| compound | space group | method | result |
|---|---|---|---|
| TiNi4P2 | P4_2/mnm, no. 136 | r²SCAN | elastic constant C11 290 GPa; elastic constant C12 148 GPa; elastic constant C13 174 GPa; elastic constant C33 306 GPa; elastic constant C44 95.4 GPa; elastic constant C66 78.1 GPa |
| TeS2 | R-3m, no. 166 | r²SCAN+rVV10 | mean atomic volume 24.9 Å³/atom |
| SrV(PO4)2 | P-1, no. 2 | r²SCAN+U | saturation magnetic polarisation Js 0.072 T |
| Gd6RuCl10 | P-1 | HSE | calculated smallest direct band-gap energy Eg,dir 0.73 eV |
| BaCa2MoO6 | R-3, no. 148 | r²SCAN | K/μ 1.98; P-wave velocity VP 5.85 km s⁻¹; transverse sound velocity 3.22 km s⁻¹; average acoustic velocity 3.58 km s⁻¹; TD 419 K; κ_min 1.1 W m⁻¹ K⁻¹ |
| Ti2VS6 | P-1, no. 2 | r²SCAN+rVV10 | ΔHf -1.34 eV/atom |
| Ti3PdPt2Zn2Al | Amm2, no. 38 | r²SCAN | logarithmic volume derivative of the magnetic moment 1.37; bulk modulus 164 GPa |
| melilite-type Pr2Be2GeO7 | - | r²SCAN | electric field gradient (EFG) Vzz at beryllium nuclei -0.49 ×10²¹ V/m²; Be-site field-gradient asymmetry parameter 0.59; Be NQCC (absolute value) 0.622 MHz; highest ν_NQR(Be) 0.329 MHz; electric field gradient (EFG) Vzz at germanium nuclei 2.18 ×10²¹ V/m²; Ge-site field-gradient asymmetry parameter 0.00 |
| Ti3TcZn2 | P4/mmm, no. 123 | r²SCAN | reflectance at 450 nm 53 %; reflectance at 550 nm 55 %; reflectance at 633 nm 52 %; reflectance at 650 nm 51 % |
| V2CS2 | R-3m, no. 166 | r²SCAN+rVV10 | DOS at EF 0.31 per eV per atom |
| tetragonal WSi2 | I4/mmm | r²SCAN | optical dielectric constant (real part, 633 nm) 23; imaginary permittivity ε″ at 633 nm 7.3 |
| CaYZn2Al2 | P-3m1, no. 164 | r²SCAN | unscreened Drude ħω_p 4.14 eV; lowest volume plasmon energy Ep 13.15 eV; −Re(ε)/Im(ε) at a wavelength of 633 nm 0.16; solar absorptance αs (opaque) 43 %; T_lum (film thickness 10 nm) 33 %; spectral width of the hyperbolic regime 0.00 eV |